First-principles data

With LC-ωPBE-D3(BJ)/SMD//B3LYP-D4, we obtain for the aqueous oxidation of the Si-Si bond of SiF3-SiF3 (a cluster model of silicon) by peracetic acid (extra explicit H2O: 3, etchant: 1 mol/L, reaction type: multistep oxidation) (remark: this method missed its lab check; in ωB97M-V/SMD it lies below a neighboring minimum, so is no barrier from that side) a ΔG‡ for H transfer via TS3 measured from the separated reactants at 25 °C of -6.1 kJ mol⁻¹.
Calculations on Sn diffusion via vacancies in cubic HfC in Fm-3m (Hf-site substitutional–vacancy pair, vacancy also on the Hf site) with RPBE on r2SCAN geometries (remark: not checked against measurements; a lower resting form isn't counted) yield a solute–vacancy binding energy (positive = attractive) of 1.40 eV.
Calculations on a ferroelectric Pca2_1 Hf0.5Zr0.5O2(111) film sandwiched between Ru(0001) electrodes under short-circuit conditions (6 cation planes thick, ordered alloy, hcp Ru strained to fit the film, abrupt single-domain model, polarization counted from cubic fluorite, with Ta in place of the metal of the electrode's first plane at its top interface) with r2SCAN+rVV10 (remark: not checked against measurements; an electrode reconstructed) yield an up-minus-down polarization difference in n-type SBH, averaged over both electrodes of -0.17 eV, a Eup − E_down per unit area of 0.21 J m⁻² and a top-electrode voltage needed to cancel the built-in energy bias between the two polarities, to first order of -0.31 V.
Calculations on gas-phase abstraction from YCl3 by SiCl3 to form YCl2 and SiCl4 with CCSD(T)//ωB97X-D3(BJ) (remark: the same calculation in ωB97M-V missed its lab check on activation energies; the saddle lies below the separated products; its basis overbinds saddles with such heavy atoms, so the barrier is probably too low) yield an activation enthalpy ΔH‡ at 298 K for the doublet pathway from isolated reactants of -36.1 kJ mol⁻¹.
Calculations on a Ga–vacancy defect pair (Ga_Si–V_C) in 4H-SiC (4H polytype, charge 0, spin 1/2, on the hexagonal site of Si and the quasi-cubic site of C, about Cs symmetry, nucleus: C with 4 Si at 1.87 to 1.89 Å, 1.87 Å from the atom with the most spin, mean of 2 alike) with PBEsol on HSE06 geometries yield a ¹³C Fermi contact term a of 23.4 MHz, a ¹³C anisotropic hyperfine parameter b (A∥ = a + 2b) of 3.17 MHz and a Voronoi atomic spin population ρ of 0.038 electrons.
With r²SCAN, we obtain for an O atom (bonded to 1 Ga and 2 Zn; 3.09 Å from the defect) at an O vacancy (charge 0; the missing O was bonded to 1 Ga and 3 Zn; nearest metals Zn at 1.4 Å, Zn at 1.8 Å, Zn at 1.9 Å, Ga at 3.0 Å and Zn at 3.4 Å) in amorphous GaZnO_x (Ga/Zn = 1/5) (remark: such values missed their lab check; a learned potential made the glass; includes a lasting rearrangement of the glass) a nuclear quadrupole coupling constant C_Q of ¹⁷O of -4.41 MHz and a quadrupolar asymmetry of 0.86.
With r²SCAN, we obtain for an O vacancy plus H close to the interface between Al2O3 and the (0001) face of GaN (2.7 Å into amorphous Al2O3 from interface 1 (Ga face, (0001), of GaN)) (remark: one site in one model; includes a wider rearrangement of the stack; a lower structure may be missing; the passivant doesn't stay bonded at the defect; its depth differs with its charge; not checked against measurements) a binding energy relative to an isolated H atom (positive if bound) with the Fermi level at the valence band maximum of GaN of 2.87 eV and a H binding energy Eb (free-atom reference, positive if bound, EF at GaN midgap) of 1.69 eV.
With r2SCAN on HSE06 geometries, we obtain for B on Mg's site next to Ga on Mg's site in MgO in Fm-3m (charge +1, spin 1/2, about Cs symmetry) (remark: this charge is never the stable one) a total net spin on boron atoms of 0.65 electrons, a total net spin on gallium atoms of 0.00 electrons, a total net spin on magnesium atoms of 0.06 electrons and a total net spin on oxygen atoms of 0.29 electrons.
With transition-state theory with Eckart tunneling on PBE0-D3(BJ)//ωB97X-D3(BJ), we obtain for the protonolysis reaction Mo(OH)3Cl2(g) + H2O(g) → Mo(OH)4Cl(g) + HCl(g) (remark: the same calculation in ωB97M-V missed its lab check on rates) a log10 k at 100 °C (high-pressure limit, k in cm³ molecule⁻¹ s⁻¹) of -16.3, a log10 k at 200 °C (high-pressure limit, k in cm³ molecule⁻¹ s⁻¹) of -15.8, a log10 k at 300 °C (high-pressure limit, k in cm³ molecule⁻¹ s⁻¹) of -15.4 and a log10 k at 400 °C (high-pressure limit, k in cm³ molecule⁻¹ s⁻¹) of -15.1.
Calculations on the etch step SOCl2(g) → 2 Cl (each on 1 W) + SO (on 1 O) (SOCl2 breaking its S-Cl bond) on pristine monoclinic WO3(001) (cell area 1.08 nm²) with RPBE//r2SCAN+rVV10 (remark: not checked against measurements) yield an energy of adsorption before the reaction step (negative if bound) of 0.42 eV and a reaction energy with the separated reactants as the zero of energy of 1.15 eV.
With transition-state theory on r2SCAN+rVV10, we obtain for the reaction Ti-O + H2 → Ti-H + H-O of one molecule with one Ti-O bond in amorphous SrTiO3 (at one 1.84 Å bond picked for a low product, with the attacked Ti bonded to 5 O, and the leaving O to 1 Ti and 4 Sr at angles of 89°, 95°, 105° and 159° to the bond) (remark: not checked against measurements; a learned potential made the glass; other bonds change too; the search is unsure in glasses with a metal; reducing the cations instead may be far more favourable; includes the molecule's move from another atom, where it may react more easily; the attacked bond doesn't fully break; no tunnelling or back reaction) an intrinsic rate constant at 400 °C with the molecule in place at the bond (log10 of the value in s⁻¹) of 6.3 and an intrinsic rate constant at 900 °C with the molecule in place at the bond (log10 of the value in s⁻¹) of 8.9.
With LAK on r2SCAN geometries, we obtain for a Ga atom (bonded to 4 O; to 6 O without the defect; 2.53 Å from the defect) at interstitial H (charge -1; as a hydroxyl; nearest metals Ga at 2.5 Å, Ga at 2.5 Å, Ga at 2.5 Å, Zn at 2.6 Å and Ga at 3.2 Å) in amorphous GaZnO_x (Ga/Zn = 5/1) (remark: such values missed their lab check; a learned potential made the glass; metals trap two of the electrons) a ⁷¹Ga NMR quadrupolar coupling parameter C_Q of 24.9 MHz.